Relaxed structures from a DFT study of the reaction O-H* + SiHMe3 → O-SiMe3* + H2 (first ligand exchange) on hydroxylated α-Al2O3(0001), with 15.3 bridging OH per nm²

They can include metastable forms, forms that only their symmetry keeps from distorting, and reference structures, such as a clean host or a free molecule. Many lattices were held, and may come from another functional. Learned potentials proposed many of the starting structures, and made any amorphous part.

A slab (49 Al, 3 C, 31 H, 84 O and 1 Si atoms), relaxed in r2SCAN+rVV10 with the first 35 atoms held:
168
Lattice="12.5758 0 0 -6.2879 10.891 0 0 0 25" pbc="T T F"
Al 0.001 0 6
Al 8.085 1.556 6
Al 3.594 3.112 6
Al -0.897 4.668 6
Al 7.187 6.224 6
Al 2.696 7.78 6
Al -1.796 9.335 6
O 11.002 0.59 6.137
O 1.299 1.069 6.137
O 3.871 1.453 6.137
O 6.511 2.146 6.137
O 9.383 2.625 6.137
O -0.621 3.009 6.137
O 2.019 3.702 6.137
O 4.892 4.181 6.137
O 7.464 4.565 6.137
O -2.472 5.258 6.137
O 0.401 5.737 6.137
O 2.972 6.121 6.137
O 5.612 6.814 6.137
O -4.091 7.293 6.137
O -1.519 7.677 6.137
O 1.121 8.369 6.137
O 3.994 8.848 6.137
O 6.565 9.233 6.137
O -3.37 9.925 6.137
O -0.498 10.404 6.137
O 2.074 10.788 6.137
Al 5.39 1.038 7.002
Al 0.899 2.594 7.002
Al 8.984 4.149 7.002
Al 4.492 5.705 7.002
Al 0.001 7.261 7.002
Al -4.49 8.817 7.002
Al 3.594 10.373 7.002
Al 2.697 0.519 7.279
Al 10.781 2.074 7.279
Al 6.288 3.632 7.279
Al 1.798 5.186 7.278
Al -2.695 6.742 7.278
Al 5.391 8.299 7.28
Al 0.897 9.855 7.278
O 4.276 0.067 8.276
O 6.787 0.562 8.277
O 9.598 0.931 8.277
O -0.212 1.62 8.279
O 2.299 2.116 8.277
O 5.106 2.49 8.277
O 7.869 3.18 8.277
O 10.383 3.669 8.272
O 0.618 4.043 8.277
O 3.374 4.738 8.281
O 5.887 5.229 8.275
O 8.701 5.599 8.276
O -1.111 6.287 8.277
O 1.397 6.784 8.278
O 4.205 7.157 8.277
O 6.973 7.845 8.278
O -3.091 8.336 8.274
O -0.285 8.71 8.278
O 2.477 9.405 8.28
O 4.991 9.894 8.274
O -4.771 10.265 8.276
Al 8.085 1.56 9.149
Al -0.896 4.663 9.142
Al 2.694 7.783 9.147
Al -6.283 10.885 9.149
Al 3.596 3.114 9.155
Al 7.186 6.222 9.152
Al -1.797 9.337 9.15
Al 5.39 1.045 9.604
Al 0.905 2.586 9.606
Al 8.978 4.151 9.603
Al 4.486 5.712 9.61
Al 0 7.259 9.602
Al -4.49 8.811 9.608
Al 3.59 10.379 9.606
O 8.353 0.137 10.46
O 11.192 0.473 10.461
O 1.123 0.957 10.463
O 3.876 1.671 10.461
O 6.692 2.048 10.469
O 9.205 2.519 10.453
O -0.618 3.221 10.457
O 2.206 3.58 10.468
O 4.698 4.082 10.459
O 7.462 4.799 10.451
O -2.284 5.132 10.458
O 0.212 5.627 10.463
O 2.96 6.358 10.466
O 5.797 6.71 10.46
O 8.303 7.183 10.464
O -1.518 7.878 10.462
O 1.298 8.268 10.464
O 3.807 8.748 10.456
O 6.567 9.455 10.456
O -3.178 9.796 10.461
O -0.693 10.3 10.46
Al 2.716 0.504 11.376
Al 10.785 2.055 11.381
Al 6.288 3.666 11.394
Al 1.799 5.182 11.373
Al -2.691 6.717 11.385
Al 5.392 8.298 11.385
Al 0.889 9.885 11.374
Al -0.006 0.013 11.716
Al 8.076 1.607 11.713
Al 3.594 3.127 11.729
Al -0.923 4.645 11.704
Al 7.172 6.255 11.725
Al 2.676 7.828 11.708
Al -1.805 9.299 11.72
O 6.869 0.531 12.592
O 9.598 1.088 12.557
O -0.414 1.53 12.622
O 2.492 1.976 12.619
H 0.334 2.152 12.646
O 5.132 2.793 12.633
O 7.678 3.125 12.602
O 10.533 3.524 12.599
H 8.418 3.755 12.637
O 0.627 4.222 12.564
O 3.153 4.673 12.597
O 6.022 5.151 12.573
H 3.913 5.283 12.637
O 8.713 5.752 12.556
O -1.326 6.15 12.637
H -0.49 6.636 12.641
O 1.49 6.731 12.607
O 4.197 7.339 12.566
O 6.765 7.776 12.622
O -2.924 8.179 12.607
H 7.509 8.404 12.646
O -0.253 9.015 12.618
O 2.266 9.363 12.593
O 5.146 9.781 12.597
H 3.019 9.98 12.629
O -4.753 10.426 12.56
O -2.225 10.82 12.626
H 4.916 0.383 12.664
H 5.554 1.958 12.864
H 0.186 8.205 12.899
H 7.141 0.142 13.43
H 2.939 1.677 13.418
H -1.655 3.255 13.436
H 6.258 4.798 13.435
H 5.521 9.499 13.436
H 9.76 1.339 13.467
H 0.784 4.486 13.473
H 8.874 5.984 13.471
H 1.837 6.449 13.464
H 4.364 7.581 13.477
H -2.541 7.931 13.453
H -4.586 10.693 13.465
H 1.614 2.827 14.708
H 4.51 4.03 14.721
H 1.938 5.752 15.18
C 4.357 4.516 15.688
H 4.858 5.49 15.665
C 1.613 3.102 15.766
H 0.573 3.173 16.099
Si 2.54 4.698 16.062
H 2.08 2.284 16.327
H 4.844 3.912 16.461
C 2.287 5.268 17.825
H 1.229 5.434 18.046
H 2.82 6.202 18.023
H 2.661 4.518 18.53

A slab (49 Al, 3 C, 31 H, 84 O and 1 Si atoms), relaxed in r2SCAN+rVV10 with the first 35 atoms held:
168
Lattice="12.5758 0 0 -6.2879 10.891 0 0 0 25" pbc="T T F"
Al 0.001 0 6
Al 8.085 1.556 6
Al 3.594 3.112 6
Al -0.897 4.668 6
Al 7.187 6.224 6
Al 2.696 7.78 6
Al -1.796 9.335 6
O 11.002 0.59 6.137
O 1.299 1.069 6.137
O 3.871 1.453 6.137
O 6.511 2.146 6.137
O 9.383 2.625 6.137
O -0.621 3.009 6.137
O 2.019 3.702 6.137
O 4.892 4.181 6.137
O 7.464 4.565 6.137
O -2.472 5.258 6.137
O 0.401 5.737 6.137
O 2.972 6.121 6.137
O 5.612 6.814 6.137
O -4.091 7.293 6.137
O -1.519 7.677 6.137
O 1.121 8.369 6.137
O 3.994 8.848 6.137
O 6.565 9.233 6.137
O -3.37 9.925 6.137
O -0.498 10.404 6.137
O 2.074 10.788 6.137
Al 5.39 1.038 7.002
Al 0.899 2.594 7.002
Al 8.984 4.149 7.002
Al 4.492 5.705 7.002
Al 0.001 7.261 7.002
Al -4.49 8.817 7.002
Al 3.594 10.373 7.002
Al 2.696 0.518 7.282
Al 10.782 2.071 7.279
Al 6.29 3.632 7.278
Al 1.797 5.19 7.279
Al -2.695 6.743 7.273
Al 5.389 8.298 7.282
Al 0.9 9.853 7.277
O 4.275 0.072 8.277
O 6.787 0.561 8.277
O 9.602 0.93 8.276
O -0.209 1.62 8.279
O 2.3 2.126 8.297
O 5.11 2.495 8.285
O 7.87 3.175 8.278
O 10.381 3.664 8.27
O 0.624 4.037 8.284
O 3.377 4.731 8.287
O 5.885 5.221 8.283
O 8.699 5.596 8.273
O -1.123 6.288 8.257
O 1.4 6.782 8.275
O 4.205 7.152 8.281
O 6.972 7.843 8.279
O -3.095 8.337 8.272
O -0.291 8.713 8.268
O 2.482 9.406 8.274
O 4.995 9.892 8.274
O -4.771 10.268 8.277
Al 8.092 1.55 9.148
Al -0.906 4.666 9.127
Al -1.801 9.336 9.148
Al -6.283 10.887 9.149
Al 3.604 3.12 9.157
Al 7.189 6.219 9.151
Al 2.695 7.789 9.173
Al 5.397 1.036 9.601
Al 0.913 2.597 9.625
Al 8.975 4.14 9.601
Al 4.488 5.716 9.61
Al -0.007 7.271 9.585
Al -4.492 8.807 9.61
Al 3.593 10.36 9.611
O 0.157 5.611 10.39
O -1.522 7.878 10.446
O 1.301 8.275 10.42
O 8.357 0.13 10.458
O 11.195 0.465 10.463
O 1.129 0.959 10.468
O 3.874 1.672 10.454
O 6.696 2.041 10.466
O 9.207 2.509 10.454
O -0.617 3.208 10.464
O 2.221 3.628 10.55
O 4.688 4.094 10.512
O 7.465 4.792 10.45
O -2.299 5.118 10.457
O 2.976 6.319 10.473
O 5.802 6.702 10.463
O 8.31 7.179 10.465
O 3.801 8.732 10.461
O 6.567 9.451 10.46
O -3.177 9.791 10.461
O -0.692 10.298 10.455
Al 1.677 5.285 11.333
Al 2.718 0.485 11.374
Al 10.785 2.04 11.387
Al 6.313 3.652 11.387
Al -2.67 6.709 11.386
Al 5.369 8.29 11.386
Al 0.903 9.858 11.363
Al 12.571 0.003 11.718
Al 8.084 1.584 11.714
Al 3.623 3.079 11.725
Al -0.937 4.62 11.692
Al 7.186 6.26 11.717
Al -1.784 9.284 11.719
Al 2.605 7.739 11.785
O 1.446 6.637 12.521
O 6.875 0.511 12.593
O 9.605 1.075 12.556
O -0.41 1.521 12.627
O 2.501 1.972 12.605
O 5.167 2.738 12.618
O 7.692 3.114 12.601
O 10.532 3.51 12.604
H 8.448 3.727 12.635
O 0.64 4.238 12.585
O 6.041 5.137 12.577
O 8.721 5.751 12.563
O -1.278 6.147 12.604
H -0.381 6.559 12.599
O 4.207 7.315 12.57
O 6.765 7.769 12.624
O -2.9 8.164 12.615
H 7.506 8.4 12.646
O -0.23 8.973 12.596
O 2.269 9.34 12.591
O 5.146 9.774 12.603
H 3.048 9.922 12.601
O -4.749 10.419 12.56
O -2.224 10.802 12.627
H 4.916 0.363 12.693
H 0.334 2.145 12.663
H 4.181 5.228 12.723
H 5.61 1.896 12.79
H 0.211 8.126 12.787
O 3.418 4.623 12.963
H 0.699 4.839 13.34
H 7.158 0.1 13.418
H 2.895 1.649 13.42
H -1.65 3.251 13.442
H 6.357 4.774 13.41
H -2.471 7.906 13.437
H 5.527 9.49 13.438
H 9.771 1.307 13.47
H 8.87 6.021 13.47
H 4.337 7.61 13.473
H -4.575 10.65 13.473
H 1.433 2.977 14.73
Si 3.303 4.647 14.69
H 1.539 6.406 14.808
H -1.025 5.193 14.953
H 5.586 3.716 15.056
H 5.583 5.493 15.238
H 3.107 7.079 15.175
H 2.952 2.262 15.318
C 2.343 3.172 15.299
C 2.482 6.193 15.312
C 5.016 4.575 15.423
H -0.831 4.832 15.579
H 2.064 3.382 16.337
H 2.316 6.073 16.39
H 4.915 4.475 16.509

A slab (49 Al, 3 C, 31 H, 84 O and 1 Si atoms), relaxed in r2SCAN+rVV10 with the first 35 atoms held:
168
Lattice="12.5758 0 0 -6.2879 10.891 0 0 0 25" pbc="T T F"
Al 0.001 0 6
Al 8.085 1.556 6
Al 3.594 3.112 6
Al -0.897 4.668 6
Al 7.187 6.224 6
Al 2.696 7.78 6
Al -1.796 9.335 6
O 11.002 0.59 6.137
O 1.299 1.069 6.137
O 3.871 1.453 6.137
O 6.511 2.146 6.137
O 9.383 2.625 6.137
O -0.621 3.009 6.137
O 2.019 3.702 6.137
O 4.892 4.181 6.137
O 7.464 4.565 6.137
O -2.472 5.258 6.137
O 0.401 5.737 6.137
O 2.972 6.121 6.137
O 5.612 6.814 6.137
O -4.091 7.293 6.137
O -1.519 7.677 6.137
O 1.121 8.369 6.137
O 3.994 8.848 6.137
O 6.565 9.233 6.137
O -3.37 9.925 6.137
O -0.498 10.404 6.137
O 2.074 10.789 6.137
Al 5.391 1.038 7.002
Al 0.899 2.594 7.002
Al 8.984 4.149 7.002
Al 4.492 5.705 7.002
Al 0.001 7.261 7.002
Al -4.491 8.817 7.002
Al 3.594 10.373 7.002
Al 2.696 0.519 7.278
Al 10.78 2.075 7.278
Al 6.289 3.631 7.278
Al 1.798 5.187 7.278
Al -2.694 6.742 7.279
Al 5.39 8.298 7.279
Al 0.899 9.855 7.278
O 4.276 0.066 8.279
O 6.788 0.558 8.275
O 9.599 0.932 8.277
O -0.216 1.623 8.279
O 2.296 2.115 8.276
O 5.107 2.487 8.275
O 7.87 3.178 8.277
O 10.381 3.671 8.276
O 0.616 4.044 8.277
O 3.377 4.734 8.279
O 5.889 5.227 8.276
O 8.7 5.6 8.277
O -1.113 6.29 8.279
O 1.398 6.783 8.277
O 4.209 7.155 8.277
O 6.971 7.845 8.279
O -3.093 8.338 8.277
O -0.283 8.711 8.277
O 2.479 9.402 8.278
O 4.991 9.894 8.276
O -4.774 10.267 8.277
Al 0.002 -0.001 9.148
Al 8.086 1.555 9.148
Al 3.595 3.109 9.147
Al -0.896 4.667 9.149
Al 2.697 7.779 9.148
Al -1.795 9.333 9.15
Al 7.187 6.221 9.151
Al 5.389 1.037 9.606
Al 0.896 2.594 9.606
Al 8.98 4.151 9.607
Al 4.489 5.705 9.606
Al -0.002 7.262 9.606
Al -4.494 8.816 9.607
Al 3.591 10.375 9.606
O 8.36 0.122 10.459
O 11.187 0.478 10.464
O 1.111 0.963 10.46
O 3.867 1.675 10.455
O 6.697 2.033 10.458
O 9.198 2.52 10.46
O -0.621 3.234 10.461
O 2.203 3.589 10.465
O 4.703 4.073 10.458
O 7.46 4.79 10.457
O -2.287 5.145 10.464
O 0.214 5.632 10.463
O 2.972 6.346 10.461
O 5.796 6.701 10.463
O 8.297 7.186 10.464
O -1.521 7.901 10.461
O 1.305 8.257 10.464
O 3.806 8.745 10.459
O 6.563 9.457 10.459
O -3.186 9.811 10.463
O -0.685 10.298 10.462
Al 2.695 0.516 11.378
Al 10.781 2.074 11.382
Al 6.289 3.627 11.382
Al 1.799 5.185 11.382
Al -2.695 6.74 11.385
Al 5.391 8.297 11.379
Al 0.899 9.854 11.383
Al 12.554 0.021 11.715
Al 8.064 1.578 11.714
Al 3.575 3.125 11.713
Al -0.92 4.688 11.716
Al 7.162 6.24 11.719
Al 2.673 7.802 11.714
Al -1.819 9.355 11.717
O 6.937 0.445 12.602
H 4.82 0.604 12.639
O 9.604 1.1 12.562
O -0.423 1.541 12.623
O 2.447 1.995 12.599
H 0.332 2.156 12.648
O 5.116 2.651 12.554
O 7.66 3.097 12.615
O -2.041 3.554 12.606
H 8.408 3.719 12.644
O 0.623 4.216 12.571
O 3.178 4.654 12.618
O 6.03 5.109 12.593
H 3.943 5.258 12.612
O 8.704 5.764 12.561
O -1.321 6.209 12.625
O 1.554 6.665 12.607
H -0.57 6.828 12.643
O 4.213 7.335 12.565
O 6.762 7.763 12.625
O -2.942 8.221 12.606
H 7.518 8.377 12.643
O -0.277 8.879 12.564
O 2.27 9.323 12.623
O 5.145 9.778 12.606
H 3.023 9.941 12.644
O -4.768 10.434 12.56
O -2.221 10.877 12.623
H 7.331 0.167 13.434
H 2.846 1.699 13.422
H -1.636 3.263 13.428
H 6.376 4.818 13.442
H 1.965 6.384 13.43
H -2.542 7.929 13.43
H 5.555 9.491 13.427
H 9.768 1.369 13.467
H 5.321 2.873 13.465
H 0.764 4.516 13.47
H 8.863 6.011 13.473
H 4.37 7.644 13.459
H -0.109 9.145 13.468
H -4.602 10.699 13.465
H 4.213 5.974 14.715
H 3.026 3.369 14.788
H 6.056 3.65 15.149
C 4.623 5.904 15.726
H 3.667 2.016 15.754
C 3.448 3.089 15.759
H 5.524 6.525 15.766
Si 4.978 4.108 16.086
H 3.891 6.315 16.428
H 2.685 3.267 16.524
C 5.605 3.857 17.828
H 5.841 2.806 18.018
H 6.51 4.442 18.015
H 4.852 4.166 18.559

A slab (49 Al, 3 C, 31 H, 84 O and 1 Si atoms), relaxed in r2SCAN+rVV10 with the first 35 atoms held:
168
Lattice="12.5758 0 0 -6.2879 10.891 0 0 0 25" pbc="T T F"
Al 0.001 0 6
Al 8.085 1.556 6
Al 3.594 3.112 6
Al -0.897 4.668 6
Al 7.187 6.224 6
Al 2.696 7.78 6
Al -1.796 9.335 6
O 11.002 0.59 6.137
O 1.299 1.069 6.137
O 3.871 1.453 6.137
O 6.511 2.146 6.137
O 9.383 2.625 6.137
O -0.621 3.009 6.137
O 2.019 3.702 6.137
O 4.892 4.181 6.137
O 7.464 4.565 6.137
O -2.472 5.258 6.137
O 0.401 5.737 6.137
O 2.972 6.121 6.137
O 5.612 6.814 6.137
O -4.091 7.293 6.137
O -1.519 7.677 6.137
O 1.121 8.369 6.137
O 3.994 8.848 6.137
O 6.565 9.233 6.137
O -3.37 9.925 6.137
O -0.498 10.404 6.137
O 2.074 10.789 6.137
Al 5.391 1.038 7.002
Al 0.899 2.594 7.002
Al 8.984 4.149 7.002
Al 4.492 5.705 7.002
Al 0.001 7.261 7.002
Al -4.491 8.817 7.002
Al 3.594 10.373 7.002
Al 2.696 0.519 7.278
Al 10.78 2.075 7.279
Al 6.289 3.631 7.277
Al 1.798 5.187 7.278
Al -2.694 6.742 7.278
Al 5.39 8.298 7.278
Al 0.899 9.854 7.277
O 4.276 0.067 8.278
O 6.788 0.559 8.276
O 9.599 0.932 8.277
O -0.215 1.622 8.279
O 2.296 2.115 8.276
O 5.107 2.488 8.276
O 7.869 3.178 8.278
O 10.381 3.671 8.276
O 0.616 4.044 8.276
O 3.378 4.734 8.277
O 5.89 5.227 8.276
O 8.7 5.599 8.277
O -1.114 6.29 8.278
O 1.398 6.783 8.275
O 4.209 7.155 8.276
O 6.971 7.846 8.278
O -3.093 8.338 8.276
O -0.282 8.711 8.276
O 2.479 9.401 8.278
O 4.991 9.894 8.276
O -4.774 10.267 8.277
Al 8.086 1.555 9.149
Al 3.595 3.11 9.149
Al -0.896 4.667 9.149
Al 7.188 6.223 9.15
Al 2.697 7.778 9.148
Al -1.794 9.334 9.148
Al -6.287 10.89 9.149
Al 5.389 1.039 9.606
Al 0.897 2.594 9.607
Al 8.981 4.151 9.607
Al 4.49 5.705 9.606
Al -0.002 7.262 9.605
Al -4.494 8.818 9.606
Al 3.591 10.373 9.607
O 8.359 0.123 10.459
O 11.187 0.478 10.464
O 1.111 0.964 10.461
O 3.869 1.677 10.459
O 6.696 2.034 10.464
O 9.197 2.521 10.463
O -0.622 3.234 10.459
O 2.205 3.589 10.462
O 4.706 4.075 10.46
O 7.463 4.79 10.459
O -2.286 5.146 10.463
O 0.214 5.632 10.461
O 2.97 6.345 10.454
O 5.799 6.701 10.462
O 8.298 7.188 10.461
O -1.521 7.902 10.458
O 1.303 8.256 10.465
O 3.807 8.741 10.459
O 6.564 9.458 10.459
O -3.186 9.814 10.462
O -0.684 10.299 10.461
Al 2.695 0.518 11.381
Al 10.782 2.075 11.383
Al 6.29 3.63 11.383
Al 1.8 5.185 11.382
Al -2.695 6.741 11.379
Al 5.392 8.297 11.383
Al 0.899 9.853 11.383
Al 12.554 0.021 11.718
Al 8.063 1.577 11.717
Al 3.572 3.131 11.715
Al -0.917 4.689 11.715
Al 7.165 6.244 11.717
Al 2.676 7.796 11.712
Al -1.82 9.356 11.712
O 6.939 0.442 12.605
H 4.823 0.603 12.641
O 9.605 1.101 12.563
O -0.422 1.542 12.623
O 2.449 1.997 12.603
H 0.331 2.159 12.645
O 5.113 2.655 12.562
O 7.662 3.097 12.624
O -2.04 3.557 12.607
H 8.417 3.712 12.645
O 0.623 4.215 12.562
O 3.172 4.652 12.619
O 6.042 5.11 12.604
H 3.926 5.267 12.645
O 8.708 5.768 12.562
O -1.317 6.217 12.617
O 1.562 6.664 12.611
H -0.568 6.841 12.622
O 4.218 7.322 12.554
O 6.765 7.766 12.623
O -2.943 8.222 12.603
H 7.519 8.381 12.643
O -0.281 8.883 12.57
O 2.278 9.324 12.609
O 5.141 9.778 12.603
H 3.033 9.94 12.632
O -4.768 10.435 12.562
O -2.219 10.876 12.623
H 7.328 0.168 13.441
H 2.854 1.708 13.426
H -1.635 3.27 13.43
H 6.441 4.822 13.43
H 2.002 6.36 13.414
H -2.539 7.933 13.426
H 5.535 9.482 13.429
H 9.771 1.363 13.469
H 5.278 2.922 13.467
H 0.79 4.487 13.466
H 8.873 6.033 13.467
H 4.375 7.542 13.473
H -0.158 9.186 13.471
H -4.601 10.7 13.467
H 1.492 8.942 14.727
H -0.1 6.084 14.791
H 2.932 6.567 15.305
H 0.595 4.824 15.838
C 0.32 5.883 15.783
C 1.401 8.772 15.806
H 0.395 9.044 16.142
Si 1.784 6.98 16.174
H 2.111 9.442 16.301
H -0.48 6.046 16.514
C 2.294 6.743 17.958
H 2.52 5.694 18.171
H 3.181 7.333 18.204
H 1.491 7.053 18.633

A slab (49 Al, 3 C, 31 H, 84 O and 1 Si atoms), relaxed in r2SCAN+rVV10 with the first 35 atoms held:
168
Lattice="12.5758 0 0 -6.2879 10.891 0 0 0 25" pbc="T T F"
Al 0.001 0 6
Al 8.085 1.556 6
Al 3.594 3.112 6
Al -0.897 4.668 6
Al 7.187 6.224 6
Al 2.696 7.78 6
Al -1.796 9.335 6
O 11.002 0.59 6.137
O 1.299 1.069 6.137
O 3.871 1.453 6.137
O 6.511 2.146 6.137
O 9.383 2.625 6.137
O -0.621 3.009 6.137
O 2.019 3.702 6.137
O 4.892 4.181 6.137
O 7.464 4.565 6.137
O -2.472 5.258 6.137
O 0.401 5.737 6.137
O 2.972 6.121 6.137
O 5.612 6.814 6.137
O -4.091 7.293 6.137
O -1.519 7.677 6.137
O 1.121 8.369 6.137
O 3.994 8.848 6.137
O 6.565 9.233 6.137
O -3.37 9.925 6.137
O -0.498 10.404 6.137
O 2.074 10.789 6.137
Al 5.391 1.038 7.002
Al 0.899 2.594 7.002
Al 8.984 4.149 7.002
Al 4.492 5.705 7.002
Al 0.001 7.261 7.002
Al -4.491 8.817 7.002
Al 3.594 10.373 7.002
Al 2.696 0.52 7.278
Al 10.781 2.076 7.279
Al 6.288 3.63 7.278
Al 1.798 5.186 7.279
Al -2.694 6.741 7.277
Al 5.39 8.299 7.278
Al 0.9 9.854 7.277
O 4.279 0.064 8.28
O 6.788 0.556 8.278
O 9.6 0.932 8.276
O -0.214 1.626 8.279
O 2.297 2.117 8.276
O 5.108 2.485 8.276
O 7.868 3.176 8.278
O 10.38 3.67 8.277
O 0.614 4.047 8.279
O 3.377 4.734 8.277
O 5.888 5.226 8.273
O 8.698 5.598 8.276
O -1.115 6.291 8.28
O 1.397 6.783 8.276
O 4.209 7.155 8.274
O 6.971 7.847 8.276
O -3.093 8.336 8.277
O -0.284 8.71 8.278
O 2.481 9.402 8.278
O 4.995 9.897 8.276
O -4.771 10.268 8.275
Al 0.007 0.005 9.149
Al 8.088 1.554 9.149
Al 3.594 3.111 9.15
Al 7.184 6.221 9.147
Al 2.698 7.777 9.148
Al -1.797 9.332 9.146
Al -0.899 4.667 9.154
Al 5.387 1.035 9.607
Al 0.899 2.602 9.612
Al 8.976 4.148 9.607
Al 4.488 5.703 9.606
Al -0.001 7.26 9.603
Al -4.494 8.819 9.602
Al 3.601 10.376 9.604
O 8.368 0.123 10.455
O 11.191 0.484 10.464
O 1.116 0.967 10.461
O 3.87 1.674 10.459
O 6.695 2.025 10.466
O 9.194 2.519 10.464
O -0.619 3.24 10.467
O 2.2 3.596 10.467
O 4.708 4.07 10.452
O 7.454 4.785 10.456
O -2.291 5.143 10.461
O 0.204 5.644 10.474
O 2.975 6.347 10.457
O 5.797 6.703 10.457
O 8.288 7.184 10.452
O -1.522 7.893 10.47
O 1.308 8.262 10.457
O 3.819 8.744 10.456
O 6.571 9.464 10.457
O -3.181 9.813 10.459
O -0.678 10.288 10.471
Al 2.701 0.518 11.386
Al 10.782 2.079 11.388
Al 6.284 3.623 11.383
Al 1.794 5.203 11.418
Al -2.729 6.726 11.369
Al 5.41 8.308 11.382
Al 0.922 9.849 11.36
Al -0.016 0.032 11.718
Al 8.061 1.571 11.718
Al 3.567 3.139 11.713
Al -0.917 4.695 11.724
Al 7.142 6.237 11.716
Al 2.727 7.789 11.712
Al -1.817 9.344 11.707
O 8.676 5.753 12.548
O 4.258 7.323 12.546
O 6.942 0.412 12.603
H 4.826 0.597 12.647
O 9.602 1.099 12.565
O -0.422 1.55 12.625
O 2.451 1.997 12.598
O 5.107 2.648 12.561
O 7.653 3.088 12.625
O -2.045 3.557 12.605
H 8.407 3.704 12.644
O 0.613 4.263 12.599
O 3.174 4.66 12.599
O 6.026 5.102 12.602
H 3.917 5.285 12.641
O -1.409 6.189 12.646
O 1.619 6.689 12.633
O 6.776 7.771 12.616
O -2.968 8.227 12.577
H 7.543 8.371 12.627
O -0.272 8.816 12.593
O 2.285 9.316 12.6
O 5.149 9.786 12.599
H 3.031 9.941 12.638
O -4.764 10.443 12.564
O -2.205 10.858 12.626
H 0.328 2.171 12.663
H -0.808 6.935 12.745
H 0.812 7.217 12.683
H 7.354 0.138 13.428
H 2.832 1.739 13.442
H -1.639 3.286 13.434
H 6.418 4.825 13.435
H 5.543 9.492 13.425
H 9.772 1.364 13.47
H 5.267 2.925 13.464
H 0.782 4.646 13.467
H 8.886 5.962 13.458
H 4.39 7.526 13.473
H -2.682 7.978 13.459
H -0.15 9.193 13.47
H -4.606 10.72 13.468
H 1.48 8.408 14.728
H 3.263 5.85 14.782
H 0.354 5.544 15.21
C 1.04 8.168 15.701
H -0.018 8.454 15.703
C 3.015 5.816 15.846
Si 1.246 6.35 16.097
H 3.174 4.789 16.189
H 3.702 6.463 16.403
H 1.543 8.779 16.459
C 0.705 6.033 17.863
H -0.332 6.341 18.026
H 0.78 4.973 18.121
H 1.33 6.591 18.568
